| Compound | Symmetry | Theory | Onset of direct absorption at 1 per μm [eV] | Calculated onset above band gap [eV] | Onset of direct absorption at 10 per μm [eV] | Direct absorption at 589 nm [per μm] | Efficiency of an ideal solar cell 0.5 μm thick by direct absorption [%] |
|---|---|---|---|---|---|---|---|
| Bi1 F5 Sr1 | C2/c, No. 15 | r²SCAN shifted to the HSE06 gap | 6.25 | 0.23 | 6.39 | 0.00 | 0.0 |
| C₂₀H₁₂Cl₂HgN₂ | P2/c, No. 13 | r²SCAN+rVV10 shifted to the HSE06 gap | 2.85 | 0.03 | 2.87 | 0.00 | 6.1 |
| Br4 C4 S1 | Pc, No. 7 | r²SCAN+rVV10 shifted to the HSE06 gap | 4.09 | 0.22 | 4.42 | 0.00 | 0.0 |
| Al1 F6 Na1 Pd1 | P3̄1c, No. 163 | r²SCAN shifted to the HSE06 gap | 4.66 | 0.46 | 6.42 | 0.00 | 0.0 |
| Br6 H2 Si1 | C2/c, No. 15 | r²SCAN+rVV10 shifted to the HSE06 gap | 5.44 | 0.15 | 5.71 | 0.00 | 0.0 |
| F6 O1 Zn4 | P4₂/nmc, No. 137 | r²SCAN shifted to the HSE06 gap | 5.52 | 0.35 | 6.88 | 0.00 | 0.0 |
| Ac2CdZrO6 | P21/c | r²SCAN shifted to the HSE06 gap | 5.80 | 0.69 | 6.05 | 0.00 | 0.0 |
| Ag1 F5 Rb4 | I4, No. 79 | r²SCAN shifted to the HSE06 gap | 5.66 | 0.91 | 7.43 | 0.00 | 0.0 |
| KSrPO4 | Pnma | r²SCAN shifted to the HSE06 gap | 7.71 | 0.61 | 8.63 | 0.00 | 0.0 |
| Cs1 Np1 O8 P2 | P3̄, No. 147 | r²SCAN shifted to the HSE06 gap | 3.12 | 0.04 | 3.92 | 0.00 | 1.6 |
| Ni7 O24 P6 Tl4 | Cm, No. 8 | r²SCAN+U shifted to the HSE06 gap | 4.33 | 0.09 | 4.90 | 0.00 | 0.0 |
| F8 K1 Na2 Sn1 | P2/m, No. 10 | r²SCAN shifted to the HSE06 gap | 4.47 | 0.01 | 4.87 | 0.00 | 0.0 |
| Ba2 O7 Pa2 | Imma, No. 74 | r²SCAN shifted to the HSE06 gap | 5.39 | 0.58 | 6.02 | 0.00 | 0.0 |
| C₆H₁₆O₄SSn | P1̄, No. 2 | r²SCAN+rVV10 shifted to the HSE06 gap | 6.27 | 0.10 | 6.54 | 0.00 | 0.0 |
| C₁₀H₈O₃ | P1̄, No. 2 | r²SCAN+rVV10 shifted to the HSE06 gap | 3.96 | 0.21 | 4.10 | 0.00 | 0.1 |
| KCu2TaS4 | Ama2 | r²SCAN shifted to the HSE06 gap | 3.30 | 0.26 | 3.54 | 0.00 | 2.3 |